compound & space group & case & method & result \\
\hline
Cu2 Ge1 La2 Sn1 & No. 187 & - & LDA & DOS near E$_{F}$ (about ±0.2 eV) 0.420 states/eV per atom \\
Ag1 Hf2 Zr1 & No. 123 & - & r²SCAN+rVV10 & DOS near E$_{F}$ (about ±0.2 eV) 0.740 states/eV per atom; average band velocity magnitude at E$_{F}$ 3.052 10⁵ m/s \\
Al3 Mn1 Rh2 & No. 123 & (110) plane strained biaxially by +1% & r²SCAN+SOC & DOS near E$_{F}$ (about ±0.2 eV) 0.291 states/eV per atom; largest on-site spin moment 3.033 μ_B; magnitude of the largest atomic orbital magnetic moment 0.003 μ_B \\
Hf3FeAl4 & P4/mmm & - & MS-B86bl & DOS near E$_{F}$ (about ±0.2 eV) 0.561 states/eV per atom \\
Bi1 Hf1 Zr1 & No. 139 & - & r²SCAN+SOC & DOS near E$_{F}$ (about ±0.2 eV) 0.698 states/eV per atom \\
Ag2 Ba1 Mg1 Zn1 & No. 44 & - & optB88-vdW & DOS near E$_{F}$ (about ±0.2 eV) 0.474 states/eV per atom \\
Al1 Ga1 N2 Y6 & No. 225 & +4.5% shear, axes [110] and [001] & r²SCAN+SOC & DOS near E$_{F}$ (about ±0.2 eV) 0.383 states/eV per atom; E(ε) − E(0) 9.252 meV atom⁻¹; τ 3.059 GPa \\
Ge1 La2 Ru1 & No. 38 & - & optB88-vdW & DOS near E$_{F}$ (about ±0.2 eV) 0.738 states/eV per atom; average band velocity magnitude at E$_{F}$ 3.170 10⁵ m/s \\